With r²SCAN, we obtain for a (001) slab of tetragonal ZrMnRh$_{2}$ (space group P4/mmm) (terminated by 2 Rh over ZrMn) a WF of 4.41 eV.

With HSE, we obtain for a (001) slab of monoclinic ScGaO$_{3}$ (space group C2/c) (terminated by 3 O over Ga, from the bulk band edges) a conduction band minimum below the vacuum level of 2.33 eV.

Calculations on Sb on Te's site in NiAs-type MgTe (space group P63/mmc) with HSE (remark: further charges may be stable) yield a (+3/+1) CTL above the VBM of 0.01 eV, a (+3/+1) CTL below the CBM of 1.50 eV, a (+1/0) CTL above the VBM of 0.20 eV, a (+1/0) CTL below the CBM of 1.31 eV, a (0/-1) CTL above the VBM of 0.38 eV and a (0/-1) CTL below the CBM of 1.13 eV.

Calculations on a (10$\bar{1}$1) slab of hexagonal CsNiI$_{3}$ (space group P6$_{3}$/mmc) (terminated by I (out of CsI) over Ni, CsI and 2 I, from the bulk band edges) with HSE yield a conduction band minimum below the vacuum level of 3.56 eV.

Calculations on the (10-11) surface of LaI (space group P63/mmc) (ending in La over I) with r2SCAN+rVV10 yield a WF of 2.77 eV.

Calculations on the (21-30) surface of SrBPO5 (space group P3121) (ending in O (out of SrPO) over O, SrP (out of Sr2BP2O2), O (out of 3 O), O (out of BO2), O (out of SrPO), O, SrBP (out of Sr2BP2O2), BO2 (out of BO3), O, 3 O, O, BO (out of BO2) and SrPO, from the bulk band edges) with HSE yield a VBM depth below vacuum of 8.14 eV.

With r²SCAN, we obtain for a (211) slab of cubic Sr$_{3}$Pt$_{4}$Al$_{4}$ (space group I$\bar{4}$3m) (terminated by Sr$_{2}$Al over 2 Pt) a WF of 2.92 eV.

With HSE, we obtain for a silicon–tantalum defect pair (Si$_{\mathrm{Hf}}$–Ta$_{\mathrm{Hf}}$) in polar orthorhombic hafnium oxide (space group Pca2$_{1}$) a (+2/+1) CTL above the VBM of 0.83 eV, a (+2/+1) CTL below the CBM of 5.26 eV, a (+1/-1) CTL above the VBM of 4.83 eV, a (+1/-1) CTL below the CBM of 1.26 eV, a (-1/-2) CTL above the VBM of 5.15 eV and a (-1/-2) CTL below the CBM of 0.94 eV.

With r2SCAN with HSE06 band edges, we obtain for a missing oxygen atom (v$_{\mathrm{O}}$) in orthorhombic CsTaB$_{2}$O$_{6}$ (space group Pmn2$_{1}$) (2a site at (0, 0.04, 0.38)) (remark: further charges may be stable) a ZPL energy for hole capture by the +1 charge state of 3.93 eV, a lattice relaxation energy for hole capture by the +1 charge state of 1.25 eV, an average phonon energy for hole capture in charge state +1 of 86 meV, a ΔE$_{b}$ (classical, nonradiative hole capture, q = +1) of 1.44 eV, an E$_{em}$ (radiative h⁺ capture, initial charge +1) of 2.68 eV and a 300 K emission peak width (FWHM) for capture of a VBM hole by the +1 charge state of 0.80 eV.

With HSE, we obtain for manganese replacing indium (Mn$_{\mathrm{In}}$) in cubic AgIn$_{5}$S$_{8}$ (space group F$\bar{4}$3m) (crystallographic site 16e, x/a = 0.63, y/b = 0.63, z/c = 0.63) a (+1/0) CTL above the VBM of 0.35 eV, a (+1/0) CTL below the CBM of 0.59 eV, a (0/-1) CTL above the VBM of 0.76 eV and a (0/-1) CTL below the CBM of 0.19 eV.

With HSE, we obtain for a (130) slab of orthorhombic Sr$_{2}$MgBiSb (space group Cmc2$_{1}$) (terminated by Sr over Mg, from the bulk band edges) a VBM depth below vacuum of 3.37 eV.

Calculations on silicon replacing vanadium (Si$_{\mathrm{V}}$) in orthorhombic CuMgVO$_{4}$ (space group Cmcm) with r2SCAN with HSE06 band edges yield a no. of unpaired electrons for defect charge 0 of 1 and a no. of unpaired electrons for defect charge -1 of 0.00.